r²SCAN+rVV10 gives As2InTe3Y6 [C2/m] an elastic tensor component C46 of -10.3 GPa. DFT-r2SCAN gives CdCuLuPd [F-43m] a Lu 5d projected DOS at the Fermi level (states/eV per Lu atom) of 0.89, a Lu 4f projected DOS at the Fermi level (states/eV per Lu atom) of 0.002, a Pd 4d projected DOS at the Fermi level (states/eV per Pd atom) of 0.16, a Cu 3d projected DOS at the Fermi level (states/eV per Cu atom) of 0.077 and a Cd 4d projected DOS at the Fermi level (states/eV per Cd atom) of 0.010. DFT-r2SCAN gives Cu4GeLaP2 [P4/nmm] an electronic density of states at the Fermi level N(EF) of 0.27 per eV per atom. DFT-r2SCAN predicts that Al2Cu2MgPd2Ti [P-4m2] has a ⟨ε2^inter⟩ (800–2500 nm) of 31. DFT-r2SCAN gives NiPS3 (nickel thiophosphate) [C2/m] an average spin moment per Ni atom including induced moments of 1.88 Bohr magnetons. r²SCAN+rVV10 gives Ba3PtSb2 [Pnma] a Pt–Sb nearest-neighbor distance of 2.84 Å and a Ba–Pt nearest-neighbor distance of 3.23 Å. DFT-r2SCAN gives Al7Ba2Mg12 [P-3] a ⟨V_Bader⟩(Ba) of 29.7 Å^3, a ⟨V_Bader⟩(Mg) of 9.4 Å^3 and a ⟨V_Bader⟩(Al) of 49.7 Å^3. DFT-r2SCAN predicts that IrNiRhW [I-4m2] has a CIE 1976 lightness of 80, a CIELAB a* of 2, a CIELAB b* of -4 and a CIELAB chroma of 5. r²SCAN+rVV10 predicts that AuCeCsS3 [P21/m] has an occupied Ce 4f band center relative to the valence band maximum of -1.05 eV, a number of 3p electrons per sulfur atom in filled states of 4.6 and an occupied S 3p band center relative to the valence band maximum of -2.15 eV. r²SCAN+rVV10 gives MnRb2S6U2 [C2/m] a net magnetization of 0.8 μ_B/atom. DFT-r2SCAN predicts that Mo3PtTa4 [Pmmm] (remark: metallic, and in good metals electrons carry most of the heat) has a Pugh ratio (K/G) of 2.51, a longitudinal wave velocity of 5.01 km/s, a shear wave velocity of 2.56 km/s, a mean sound speed of 2.86 km/s, a TD of 334 K and a minimum lattice thermal conductivity of 0.86 W/m·K. r²SCAN+U predicts that O8V3Zn [Iba2] has an elastic shear modulus of 45.6 GPa, a Young's modulus (Y) of 122 GPa, a Poisson's ratio (μ) of 0.33, a volumetric mass density of 3.89 g/cm3, an inverse volume compressibility of 120 GPa and a universal anisotropy of 0.07. r²SCAN+rVV10 gives CsYVS4 [P21/m] a heat of formation of -1.7 eV/atom. r²SCAN+rVV10 shifted to the HSE06 gap predicts that RbAgPuSe3 [Cmcm] has a zero-frequency electronic refractive index of 2.83, an optical permittivity ε_opt of 8.00, a refractive index n (λ = 589 nm) of 2.27, a long-wavelength birefringence of 0.709, a birefringence value (Δn) at λ = 589 nm of 0.514 and an absorption threshold for vertical transitions at α = 1 μm⁻¹ of 1.28 eV. r²SCAN+rVV10 predicts that NaTlNpS3 [P21/m] has a volume per atom of 25 Å3/atom. r²SCAN+U gives CrO10Si4 [P-1] a hole effective mass mh* at 14° to the [111] axis of 20 mₑ and a hole effective mass mh* at 5° to the [1−11] axis of 50 mₑ.